According to LDA on rescaled PBEsol geometries, the step along [010] on the (100) surface of W in Im-3m (unreconstructed, one layer high, from the vicinal (901) surface with terraces 14.2 Å wide) (remark: rough, as it depends on the slab's thickness; such dipoles came out smaller than the few measured ones) has a step dipole per period along the edge (positive values lower the work function) of 0.038 D.
According to r2SCAN on HSE06 geometries, a selenium dopant on an oxygen site in monoclinic zirconium oxide in P21/c (charge +3, spin 1/2, on the O site with 3 Zr at a mean 2.09 Å, about C1 symmetry, nucleus: O with 1 Se at 2.04 Å and 3 Zr at 2.15 to 2.35 Å, 2.04 Å from the atom with the most spin) (remark: this charge is never the stable one) has a ¹⁷O CQ of -5.12 MHz and a Voronoi spin population of the atom of 0.108 electrons.
According to r2SCAN+rVV10, (La, W)-codoped t-HfO2 (P42/nmc) with dopants on 6.25% and 3.12% of cation sites, respectively (stress-free, one quasi-random Hf29La2WO64 cell) (remark: the tetragonal cell is distorted, and is tetragonal only on average) has a ⟨Z*⟩ of La of 4.27 e, a ⟨Z*⟩ of Hf of 5.27 e, a ⟨Z*⟩ of W of 6.32 e and a ⟨Z*⟩ of O of -2.62 e.
At the r2SCAN level, Sc on Mg's site next to interstitial H in MgO in Fm-3m (charge 0, C3v symmetry) shows a length of the defect's H-Sc bond of 1.716 Å and a net spin magnetic moment of 0 μB.